DFT-r2SCAN predicts that La$_{4}$Rh [I4$_{1}$/amd, tetragonal] has a density of states at the Fermi level of 0.91 per eV per atom.
DFT-r2SCAN predicts that CuNiTi$_{2}$ [Pmm2, orthorhombic] has a density of states at the Fermi level of 0.54 per eV per atom.
DFT-r2SCAN predicts that Cu$_{3}$Te$_{2}$ [P$\bar{4}$2$_{1}$m, tetragonal] has a density of states at the Fermi level of 0.78 per eV per atom.
DFT-r2SCAN gives Ba2Sn3Sb [Fmmm] a density of states at the Fermi level of 0.42 per eV per atom.
DFT-r2SCAN gives Cu2Au5In [I4/mmm] a density of states at the Fermi level of 0.28 per eV per atom.
r2SCAN+rVV10 predicts that IrSb$_{3}$Sr$_{3}$ [C2/m, monoclinic] has a density of states at the Fermi level of 0.46 per eV per atom.
DFT-r2SCAN gives ScCo3B2 [P6/mmm] a density of states at the Fermi level of 0.33 per eV per atom.
r2SCAN+rVV10 predicts that BaPdSbSn [Cmcm, orthorhombic] has a density of states at the Fermi level of 0.41 per eV per atom.
DFT-r2SCAN predicts that RhIr2Pt6 [Fmmm] has a density of states at the Fermi level of 1.42 per eV per atom.
DFT-r2SCAN gives Pt$_{2}$ScSrZn$_{2}$ [P$\bar{3}$m1, trigonal] a density of states at the Fermi level of 0.69 per eV per atom.
DFT-r2SCAN predicts that LaAu4Al [Cmmm] has a density of states at the Fermi level of 0.41 per eV per atom.
DFT-r2SCAN gives Y3Ir2PdAl3 [P-62m] a density of states at the Fermi level of 0.52 per eV per atom.
DFT-r2SCAN gives Fe$_{3}$NiP$_{4}$ [Pm, monoclinic] a density of states at the Fermi level of 0.26 per eV per atom.
DFT-r2SCAN predicts that O$_{7}$RhSr$_{3}$Ti [I4mm, tetragonal] has a density of states at the Fermi level of 0.18 per eV per atom.
DFT-r2SCAN predicts that HfMo$_{3}$Nb$_{2}$ [P4/mmm, tetragonal] has a density of states at the Fermi level of 1.00 per eV per atom.
DFT-r2SCAN predicts that Ru$_{7}$W [P$\bar{6}$m2, hexagonal] has a density of states at the Fermi level of 0.76 per eV per atom.
DFT-r2SCAN gives GaPb$_{4}$Rb$_{3}$ [Pmmn, orthorhombic] a density of states at the Fermi level of 0.32 per eV per atom.
DFT-r2SCAN predicts that Au$_{4}$ScV [P4/mmm, tetragonal] has a density of states at the Fermi level of 0.23 per eV per atom.
DFT-r2SCAN gives Hf3TaRh2 [P4/mmm] a density of states at the Fermi level of 0.57 per eV per atom.
DFT-r2SCAN predicts that Ag$_{14}$AlMg [Amm2, orthorhombic] has a density of states at the Fermi level of 0.33 per eV per atom.
DFT-r2SCAN gives AuOSc$_{2}$Ti [P4/mmm, tetragonal] a density of states at the Fermi level of 0.33 per eV per atom.
DFT-r2SCAN gives Ge$_{3}$La$_{3}$Ni [C2/m, monoclinic] a density of states at the Fermi level of 0.50 per eV per atom.
DFT-r2SCAN gives Fe$_{2}$RuTa [F$\bar{4}$3m, cubic] a density of states at the Fermi level of 0.28 per eV per atom.
r2SCAN+rVV10 gives MoS$_{4}$V [P$\bar{6}$m2, hexagonal] a density of states at the Fermi level of 0.12 per eV per atom.
DFT-r2SCAN gives CuSe$_{8}$Zr$_{4}$ [F$\bar{4}$3m, cubic] a density of states at the Fermi level of 0.31 per eV per atom.
DFT-r2SCAN predicts that HfZrPd2Cu2In2 [P-4m2] has a density of states at the Fermi level of 0.36 per eV per atom.
DFT-r2SCAN predicts that CuGa$_{4}$Ir$_{2}$Sr [R$\bar{3}$m, rhombohedral] has a density of states at the Fermi level of 0.50 per eV per atom.
DFT-r2SCAN gives Pt$_{2}$TaV [P4/mmm, tetragonal] a density of states at the Fermi level of 0.68 per eV per atom.
DFT-r2SCAN predicts that Sc2PtAu6 [C2/m] has a density of states at the Fermi level of 0.36 per eV per atom.
DFT-r2SCAN gives Ag$_{2}$Ga$_{9}$Sr$_{3}$ [Immm, orthorhombic] a density of states at the Fermi level of 0.22 per eV per atom.
DFT-r2SCAN predicts that C15 Mo$_{2}$Zr [Fd$\bar{3}$m, cubic] has a density of states at the Fermi level of 0.50 per eV per atom.
DFT-r2SCAN gives Al$_{2}$Pt$_{5}$Y [I4/mmm, tetragonal] a density of states at the Fermi level of 0.20 per eV per atom.